## bare Si(100), with buckled dimers (p(2×2)), one impact of a neutral 50 eV Ar atom, incident at 30° from the normal, on a line that passes 0.40 Å from Si 0.7 Å below the top and 1.33 Å from Si 1.4 Å below the top, slab at 0 K, depths below the host's highest atom, negative above it
r2SCAN molecular dynamics results
remark: one trajectory, not a mean
E_kin,slab(t = 0.8 fs): 0.00 eV
E_kin,slab(t = 5 fs): 0.00 eV
E_kin,slab(t = 9.2 fs): 0.00 eV
E_kin,slab(t = 13.4 fs): 0.00 eV
E_kin,slab(t = 17.6 fs): 0.03 eV
E_kin,slab(t = 22.2 fs): 2.96 eV

## splitting of adsorbed CH2CH into adsorbed CH2C and one hydrogen adatom on the silicon-terminated (10-11) plane of hexagonal MoSi2
r2SCAN+rVV10//rev-vdW-DF2 results
remark: the same calculation in rev-vdW-DF2 missed its lab check
barrier height from the adsorbed reactant to the transition state: 1.19 eV

## β-Si3N4(0001) surface with 6.0 NH2 and 6.0 NH groups per nm², adsorbed product of the step N-Hf(C5H5)(NMe2)2* + N2H4 → N-Hf(C5H5)(NMe2)(NHNH2)* + HNMe2 (earlier: HfCp(NMe2)3 binds at N-H and loses NMe2 as HNMe2), adsorbed at a surface density of 0.67 × 10¹⁴ per cm²
r2SCAN on r2SCAN+rVV10 geometries results
remark: the product may have lower forms
vacuum-level shift upon adsorption (vs. the adsorbate-free surface): 0.04 eV

## Ti(HCl)(NH2)CpCl2 adsorbed on N/Ti-terminated TiN(100)
rev-vdW-DF2 results
remark: some starts fell apart, so it may be short-lived
closest Cl(ads)–Ti(surf) contact: 2.57 angstrom
closest N(ads)–Ti(surf) contact: 2.23 angstrom
maximum Ti-C bond length within the adsorbate: 2.39 angstrom
maximum C-C bond length within the adsorbate: 1.42 angstrom
maximum Ti-Cl bond length within the adsorbate: 2.79 angstrom
intramolecular Cl–H bond length of the adsorbed species: 1.42 angstrom

## CH3C(CH2)C(CH2)CH2* → CH2C(CH2)C(CH2)CH2* + H* on the Al-terminated RuAl(100) surface
harmonic transition-state theory on optB88-vdW//rev-vdW-DF2 results
remark: the same calculation in rev-vdW-DF2 missed its lab check on barriers; the barrier may be too low, as DFT didn't follow the whole path
log10 kf(200 °C) in s⁻¹: 4.1
log10 kf(300 °C) in s⁻¹: 5.6
log10 kf(400 °C) in s⁻¹: 6.7
common logarithm of the rate constant of the back reaction in s⁻¹ per site, at 300 °C and unit coverages: 2.9

## amorphous InGaZnO4 (cooled at 3 K/ps), O atom (neighbours Ga at 1.81 Å (which has 4 O), Zn at 1.88 Å (4 O), In at 2.10 Å (5 O); 3.72 Å from the defect) at an O vacancy holding one H (charge -1; as H on metal; the missing O was bonded to 2 In and 1 Zn; nearest metals Zn at 1.4 Å, Ga at 1.5 Å, In at 2.4 Å, Zn at 2.9 Å and Zn at 3.5 Å)
HSE06 ΔSCF on r2SCAN geometries results
remark: not checked against measurements; a learned potential made the glass; metals trap two of the electrons, and in HSE06 such forms are almost never as stable as charge +1; without the cell's charged background, about 0.2 eV higher per unit of positive charge
O 1s XPS binding energy shift vs. the mean over O atoms in the defect-free film: -0.59 eV

## gas-phase reaction WO2Cl2 + SiH4 → WO2HCl + SiH3Cl
CCSD(T)//PBE0-D3(BJ) results
remark: not checked against measurements
reaction enthalpy at 298 K: 43.1 kJ mol⁻¹

## bare ruthenium(0001), reaction [C6H15O3Si]* + Ru(EtCp)2 → EtCp* + [C6H15O3Si]Ru(EtCp)* (Ru(EtCp)2 = bis(ethylcyclopentadienyl)ruthenium) at a full inhibitor layer of trimethoxy(propyl)silane (bound by Si(nPr)(OMe)3 → SiC6H15O3* + ½ H2; 1.9 per nm²), surface cell area 1.57 nm², p = 10 Pa
transition-state theory on optB88-vdW//r2SCAN+rVV10 results
remark: not checked against measurements; a higher saddle may lie on the way; with estimated vibrations
log k (base 10, k in s⁻¹) for the surface reaction from the adsorbed state at 250 °C: -23.2